1. Ta₉Co₈CuGa₂Ge₇ (I-4m2, tetragonal): DFT-r2SCAN bulk elastic modulus 198 GPa